First-principles data

Q: What does PBE+D3(BJ) give for ordered Ga0.5Al0.5P in P3m1?
A: The min. optical phonon freq. at Γ (imag. as negative) is 88.80 cm-1.

Q: What does PET-OMat-S (machine-learned potential) give for NbAl in P-6m2?
A: The min. optical phonon freq. at Γ (imag. as negative) is 203.5 cm-1.

Q: What does PBEsol give for NaMgAs in P4/nmm?
A: The min. optical phonon freq. at Γ (imag. as negative) is 89.51 cm-1.

Task: estimate the PET-OMAD-S+D3(BJ) (machine-learned potential) result for ordered In0.25Ga0.75Se0.25S0.75 in P3m1.
Answer: min. optical phonon freq. at Γ (imag. as negative) 25.56 cm-1

Task: estimate the PET-MAD-S 1.6 (machine-learned potential) result for zinc-blende Si0.5Ge0.5 in F-43m (+1.2% (110) biaxial strain).
Answer: min. optical phonon freq. at Γ (imag. as negative) 399.9 cm-1

Task: estimate the GFN1-xTB (tight binding) result for WMoS2Se2 in P-6m2 (+3.6% biaxial strain in the (0001) plane, other dimensions held) (remark: doubtful: it relaxed to a cell whose proportions differ from the given one's by over 8%).
Answer: min. optical phonon freq. at Γ (imag. as negative) 19.09 cm-1

Q: What does SevenNet-0 (machine-learned potential) give for Sr2ScNbO6 in P4/mmm?
A: The min. optical phonon freq. at Γ (imag. as negative) is -145.7 cm-1.

Task: estimate the rVV10 result for SnBiSbS4 in R3m.
Answer: min. optical phonon freq. at Γ (imag. as negative) 28.35 cm-1

Q: What does Stillinger-Weber (force field) give for a sheet of WMoS4 (+6% uniaxial strain in its plane, at right angles to a shortest lattice vector, other dimensions held)?
A: The min. optical phonon freq. at Γ (imag. as negative) is 135.3 cm-1.

Task: estimate the MACE-MPA-0 (machine-learned potential) result for LaSb3O8 in Cm.
Answer: min. optical phonon freq. at Γ (imag. as negative) -66.86 cm-1

Q: What does SevenNet-l3i5 (machine-learned potential) give for PbSi2Ge3 in I-4m2?
A: The min. optical phonon freq. at Γ (imag. as negative) is 59.58 cm-1.

Task: estimate the r2SCAN result for tungsten digermanide (WGe2) in I4/mmm (under 3 GPa pressure).
Answer: min. optical phonon freq. at Γ (imag. as negative) 173.7 cm-1

Q: What does PET-OMat-S (machine-learned potential) give for Ga5P3Sb2 in R3m?
A: The min. optical phonon freq. at Γ (imag. as negative) is 35.21 cm-1.

Task: estimate the PET-OMat-S (machine-learned potential) result for Co2Rh in I4/mcm.
Answer: min. optical phonon freq. at Γ (imag. as negative) -61.48 cm-1

Task: estimate the MACE-MPA-0 (machine-learned potential) result for ordered Mg0.25Zn0.5Hg0.25Se in Pmm2 (-0.5% (001) biaxial strain).
Answer: min. optical phonon freq. at Γ (imag. as negative) 28.63 cm-1

Q: What does PBE give for ordered HgS0.5Se0.25Te0.25 in P3m1?
A: The min. optical phonon freq. at Γ (imag. as negative) is 17.51 cm-1.

Task: estimate the PBEsol result for Na3BiSe4 in I-43m.
Answer: min. optical phonon freq. at Γ (imag. as negative) 32.04 cm-1

Q: What does PBE give for In3PSb2 in I-4m2 (+1% (001) biaxial strain)?
A: The min. optical phonon freq. at Γ (imag. as negative) is 36.17 cm-1.

Q: What does r2SCAN give for ordered InGa0.5Al0.5O3 in P-6m2 (under 2 GPa pressure)?
A: The min. optical phonon freq. at Γ (imag. as negative) is 92.40 cm-1.

Q: What does SevenNet-l3i5+D3(BJ) (machine-learned potential) give for Sn2ZnO3 in Cmm2?
A: The min. optical phonon freq. at Γ (imag. as negative) is 48.86 cm-1.

Q: What does PBE give for hexagonal titanium diboride?
A: The min. optical phonon freq. at Γ (imag. as negative) is 510.0 cm-1.

Q: What does PET-OMat-S (machine-learned potential) give for Ca2TiMnO6 in P4/mmm (remark: not the ground state)?
A: The min. optical phonon freq. at Γ (imag. as negative) is -91.27 cm-1.

Q: What does PET-OMat-S+D3(BJ) (machine-learned potential) give for HfSSe in P3m1?
A: The min. optical phonon freq. at Γ (imag. as negative) is 99.66 cm-1.

Q: What does WC give for L12 TiZn3 in Pm-3m?
A: The min. optical phonon freq. at Γ (imag. as negative) is 176.6 cm-1.

Task: estimate the optB88-vdW result for a sheet of platinum ditelluride (PtTe2) (biaxially strained in plane by +4%).
Answer: min. optical phonon freq. at Γ (imag. as negative) 116.4 cm-1

Q: What does PBEsol give for HfZrTi4N6 in C2/m?
A: The min. optical phonon freq. at Γ (imag. as negative) is 144.2 cm-1.

Task: estimate the GFN1-xTB (tight binding) result for boron nitride (BN) in P-6m2 (ε = +3% along [11-20], all other strain components zero).
Answer: min. optical phonon freq. at Γ (imag. as negative) 11.26 cm-1

Q: What does MACE-MPA-0 (machine-learned potential) give for RbYOSe in Pmm2 (remark: doubtful: it relaxed to a cell whose proportions differ from the given one's by over 8%)?
A: The min. optical phonon freq. at Γ (imag. as negative) is 27.30 cm-1.

Q: What does PET-OMat-S (machine-learned potential) give for ordered Sc0.5In0.5ZrN2 in Cmmm?
A: The min. optical phonon freq. at Γ (imag. as negative) is 125.4 cm-1.

Task: estimate the PBE result for ordered Mg0.75Hg0.25O in Cmmm (-0.75% (100) biaxial strain).
Answer: min. optical phonon freq. at Γ (imag. as negative) 91.05 cm-1

Task: estimate the PET-MAD-S 1.6 (machine-learned potential) result for RbPb2PBr2 in P-6m2 (-1% (0001) biaxial strain).
Answer: min. optical phonon freq. at Γ (imag. as negative) 33.86 cm-1

Q: What does PBE give for lithium metagermanate (Li2GeO3) in Cmc2_1 (-0.5% (010) biaxial strain)?
A: The min. optical phonon freq. at Γ (imag. as negative) is 150.2 cm-1.